DFT results

[DFT (r2SCAN)] amorphous gallium-zinc oxide (2:1 Ga:Zn), Zn atom (neighbours O at 1.90, 2.01, 2.06 and 2.11 Å; nearest metal Ga at 2.73 Å; 2.24 Å from the defect) at an O vacancy (charge +1; the missing O was bonded to 2 Ga and 1 Zn; nearest metals Ga at 1.9 Å, Zn at 2.2 Å, Ga at 2.7 Å, Ga at 3.1 Å and Ga at 3.3 Å) (remark: not checked against measurements; a learned potential made the glass; the isotropic part lacks core polarization; this form is never the stable one in HSE06): isotropic ⁶⁷Zn hyperfine coupling = 14.6 MHz, principal ⁶⁷Zn hyperfine value (smallest in size) = 12.9 MHz, principal ⁶⁷Zn hyperfine value (middle in size) = 14.4 MHz, principal ⁶⁷Zn hyperfine value (largest in size) = 16.4 MHz
[DFT (r2SCAN)] amorphous indium-zinc oxide (1:5 In:Zn), Zn atom (neighbours O at 1.93, 1.93 and 2.08 Å; nearest metal Zn at 2.47 Å; 2.16 Å from the defect) with the most spin in its sphere at an O vacancy holding one H (charge 0; as H on metal; the missing O was bonded to 1 In and 3 Zn; nearest metals Zn at 1.7 Å, Zn at 2.0 Å, Zn at 2.2 Å, In at 2.7 Å and Zn at 3.2 Å) (remark: not checked against measurements; a learned potential made the glass; the isotropic part lacks core polarization): isotropic ⁶⁷Zn hyperfine coupling = 309 MHz, principal ⁶⁷Zn hyperfine value (smallest in size) = 296 MHz, principal ⁶⁷Zn hyperfine value (middle in size) = 297 MHz, principal ⁶⁷Zn hyperfine value (largest in size) = 333 MHz
[HSE06 on r2SCAN geometries] amorphous Ga-Zn oxide (Ga:Zn = 1:2), Zn atom (neighbours O at 1.95, 1.97 and 2.02 Å; nearest metal Zn at 2.59 Å; 1.95 Å from the defect) with the most spin in its sphere at an O vacancy holding one H (charge 0; as H on metal; the missing O was bonded to 1 Ga and 3 Zn; nearest metals Zn at 1.7 Å, Zn at 2.0 Å, Zn at 2.1 Å, Ga at 2.2 Å and Zn at 3.3 Å) (remark: not checked against measurements; a learned potential made the glass; the isotropic part lacks core polarization; this form is never the stable one in HSE06): isotropic ⁶⁷Zn hyperfine coupling = 319 MHz, principal ⁶⁷Zn hyperfine value (smallest in size) = 308 MHz, principal ⁶⁷Zn hyperfine value (middle in size) = 310 MHz, principal ⁶⁷Zn hyperfine value (largest in size) = 340 MHz
[DFT (r2SCAN)] amorphous In-Ga-Zn oxide (In:Ga:Zn = 2:3:1), Zn atom (neighbours O at 1.87, 1.93 and 1.99 Å; nearest metal Ga at 3.06 Å; 2.1 Å from the defect) at an O vacancy with one H 3.0 Å away (charge 0; as H on metal; the missing O was bonded to 2 Ga and 1 Zn; the metals nearest to the vacant site are Zn at 2.1 Å, In at 2.1 Å, In at 2.5 Å, Ga at 3.2 Å and Ga at 3.6 Å) (remark: not checked against measurements; a learned potential made the glass; the isotropic part lacks core polarization; this form is never the stable one in HSE06): isotropic ⁶⁷Zn hyperfine coupling = 26.3 MHz, principal ⁶⁷Zn hyperfine value (smallest in size) = 20.9 MHz, principal ⁶⁷Zn hyperfine value (middle in size) = 24.7 MHz, principal ⁶⁷Zn hyperfine value (largest in size) = 33.3 MHz
[DFT (r2SCAN)] amorphous gallium-zinc oxide (1:5 Ga:Zn), Zn atom (neighbours O at 1.96, 1.97 and 2.22 Å; nearest metal Zn at 2.60 Å; 2.19 Å from the defect) with the most spin in its sphere at an O vacancy holding one H (charge 0; as H on metal; the missing O was bonded to 4 Zn; nearest metals Zn at 1.9 Å, Zn at 1.9 Å, Zn at 2.2 Å, Zn at 2.7 Å and Zn at 2.9 Å) (remark: not checked against measurements; a learned potential made the glass; it may ionize in a larger cell; the isotropic part lacks core polarization; this form is never the stable one in HSE06): isotropic ⁶⁷Zn hyperfine coupling = 338 MHz, principal ⁶⁷Zn hyperfine value (smallest in size) = 327 MHz, principal ⁶⁷Zn hyperfine value (middle in size) = 331 MHz, principal ⁶⁷Zn hyperfine value (largest in size) = 356 MHz
[LAK on r2SCAN geometries] amorphous In-Ga-Zn-O (In:Ga:Zn = 1:1:4), Zn atom (neighbours O at 1.87, 1.92 and 2.00 Å; nearest metal Ga at 2.64 Å; 4.89 Å from the defect) at an O vacancy holding one H (charge 0; as H on metal; the missing O was bonded to 2 Ga and 2 Zn; nearest metals Ga at 1.8 Å, Zn at 1.8 Å, Zn at 2.5 Å, Ga at 2.6 Å and Zn at 3.3 Å) (remark: not checked against measurements; a learned potential made the glass; it may ionize in a larger cell; the isotropic part lacks core polarization; this form is never the stable one in HSE06): isotropic ⁶⁷Zn hyperfine coupling = 96.0 MHz, principal ⁶⁷Zn hyperfine value (smallest in size) = 85.0 MHz, principal ⁶⁷Zn hyperfine value (middle in size) = 86.0 MHz, principal ⁶⁷Zn hyperfine value (largest in size) = 116 MHz
[LAK on r2SCAN geometries] amorphous In-Ga-Zn-O (In:Ga:Zn = 1:2:1), Zn atom (neighbours O at 1.94, 1.96 and 2.01 Å; H at 1.78 Å; nearest metal In at 2.86 Å; 1.78 Å from the defect) at an O vacancy with one H 3.4 Å away (charge 0; as H on metal; the missing O was bonded to 1 In, 2 Ga and 1 Zn; the metals nearest to the vacant site are In at 1.8 Å, Zn at 2.0 Å, Ga at 2.5 Å, Ga at 3.2 Å and Ga at 3.3 Å) (remark: not checked against measurements; a learned potential made the glass; the isotropic part lacks core polarization; this form is never the stable one in HSE06): isotropic ⁶⁷Zn hyperfine coupling = 14.5 MHz, principal ⁶⁷Zn hyperfine value (smallest in size) = 6.3 MHz, principal ⁶⁷Zn hyperfine value (middle in size) = 7.8 MHz, principal ⁶⁷Zn hyperfine value (largest in size) = 29.6 MHz
[LAK on r2SCAN geometries] amorphous In-Ga-Zn-O (In:Ga:Zn = 5:1:6), Zn atom (neighbours O at 1.90, 1.98 and 2.00 Å; nearest metal Zn at 2.80 Å; 1.89 Å from the defect) with the most spin in its sphere at an O vacancy with one H 2.7 Å away (charge 0; as H on metal; the missing O was bonded to 1 In and 3 Zn; the metals nearest to the vacant site are Zn at 1.9 Å, Zn at 2.0 Å, In at 2.2 Å, Zn at 2.2 Å and Zn at 3.1 Å) (remark: not checked against measurements; a learned potential made the glass; it may ionize in a larger cell; the isotropic part lacks core polarization; this form is never the stable one in HSE06): isotropic ⁶⁷Zn hyperfine coupling = 264 MHz, principal ⁶⁷Zn hyperfine value (smallest in size) = 253 MHz, principal ⁶⁷Zn hyperfine value (middle in size) = 255 MHz, principal ⁶⁷Zn hyperfine value (largest in size) = 283 MHz